DFT results

BLYP gives WGeSi (space group I4mm) a D(E) averaged from about 0.4 eV below to about 0.4 eV above E$_{F}$ of 0.201 states/eV per atom. vdW-DF-C09 gives a (101) film of MgSc$_{4}$Ag intermetallic (ca. 13 Å thick, outermost scandium exchanged for yttrium) a D(E) averaged from about 0.2 eV below to about 0.2 eV above E$_{F}$ of 1.607 states/eV per atom. r2SCAN+D3(BJ) predicts that ScSb$_{3}$S$_{6}$ (space group P2$_{1}$/m) has a unit-cell parameter a of 10.99 angstrom, a b-axis lattice constant of 3.717 angstrom and a cell parameter along the c axis of 11.50 angstrom. WC predicts that SrZn$_{2}$ intermetallic (space group P6/mmm) has a D(E) averaged from about 0.4 eV below to about 0.4 eV above E$_{F}$ of 0.681 states/eV per atom. DFT (LDA) predicts that SrCoNi2 (space group R-3m) has an average volume per atom of 17 Å³ per atom. MS-PBEl gives the (010) surface of Cu2HgSiSSe3 (space group Cm) (4.0 Å film) (remark: doubtful: it includes the strain energy of another functional's geometry) a specific surface energy of 0.2 J/m². vdW-DF3-opt2 predicts that As substituting for Te in HfTaSe3Te (space group P3m1) (1 in 4) (remark: doubtful: it includes the strain energy of another functional's geometry) has a substitution energy of 0.3 eV. DFT-PBEsol gives a neutral vacant Rh site (5-fold site) in CaRh$_{2}$Al$_{2}$ intermetallic (space group P4/nmm) (30 atoms per supercell) a D(E) averaged from about 0.4 eV below to about 0.4 eV above E$_{F}$ of 0.401 states/eV per atom.